Simulation summary

Hf6PtAl2 (space group P-62m) by r2SCAN meta-GGA → average interband contribution to Im(ε) in the 800–2500 nm range 25
Hf2TiPd (space group P4/mmm, no. 123) by r2SCAN meta-GGA → mean Hf Bader volume 18.8 Å^3, mean Ti Bader volume 14.7 Å^3, mean Pd Bader volume 23.2 Å^3
Rb3LaPm2O6 (space group C2/m) by r2SCAN meta-GGA (remark: 4f levels left out) → calculated direct gap E_g^dir 3.91 eV
AgPS (space group Pnma, no. 62) by r2SCAN shifted to the HSE06 gap → long-wavelength limit of the optical refractive index n_∞ 2.90, high-frequency relative permittivity 8.43, refractive index at 589 nm 3.16, Δn(λ → ∞) 0.141, 589 nm birefringence 0.651, photon energy at which the direct absorption coefficient reaches 1 μm⁻¹ 1.15 eV
Pd5AuAl6 (space group Cmmm, no. 65) by r2SCAN meta-GGA → imaginary part of the interband dielectric function at 3 eV 11, imaginary part of the interband dielectric function at 5 eV 5.5
RbAg3S2 (space group C2/m, no. 12) by r2SCAN meta-GGA → electron effective mass in a direction tilted 16 degrees from the c axis 0.25 m_e, effective mass of electrons along the crystallographic b axis 0.26 m_e, m_e* at 16° from the (100) plane normal 0.30 m_e
ScIrPdAl (space group F-43m, no. 216) by r2SCAN meta-GGA → Fermi-level DOS projected onto Sc 3d orbitals (per eV per Sc atom) 0.44, Fermi-level DOS projected onto Ir 5d orbitals (per eV per Ir atom) 0.45, Fermi-level DOS projected onto Pd 4d orbitals (per eV per Pd atom) 0.32, Fermi-level DOS projected onto Al 3p orbitals (per eV per Al atom) 0.35
CrSn2F6 (space group P-1) by r2SCAN+U+rVV10 → intralayer electron effective mass 1.1 m_e, electron density-of-states effective mass 2.1 m_e, N_c at 300 K 7.5e+19 cm⁻³, E(next same-spin CB) − E(lowest CB) 0.34 eV, hole effective mass m_h* 6.6 m_e, in-plane m_h* 6.3 m_e
SbI5Cl6 (space group P-1), 121Sb Mössbauer spectrum by r2SCAN+rVV10 → Sb Mössbauer shift δ (w.r.t. InSb) 4.18 mm/s, antimony nuclear quadrupole coupling e²Qq -4.13 mm/s, V_zz(Sb) 9.43 ×10²¹ V/m², EFG asymmetry (Sb) 0.53
Rb2Li2ZrS4 (space group C2/m, no. 12) by r2SCAN meta-GGA → energy above the convex hull 6 meV atom⁻¹, E_coh 4.12 eV atom⁻¹, ρ 3.26 g/cm3
ZrMnGe (space group P4/nmm) by r2SCAN meta-GGA → shear modulus G 79.2 GPa, elastic modulus (E) 195 GPa, Poisson's ratio σ 0.23, ρ 6.94 g/cm3, K 119 GPa, universal anisotropy index (5G_V/G_R + K_V/K_R − 6) 0.41
CuBSeS (space group Cc, no. 9) by r2SCAN meta-GGA → pressure derivative of the band gap -19.6 meV/GPa, calculated band gap volume deformation potential 2.15 eV, calculated dE_g^dir/d ln V 2.15 eV, K 109 GPa